compound; theory; remark; adsorbate Al–H bond length [Å]
AlH(CH₃)₂Cl surface species on a NiAl(100) slab with aluminum termination; rev-vdW-DF2; "a bond is so stretched that an adsorbate may be little more than its pieces; some starts fell apart, so it may be short-lived"; 1.86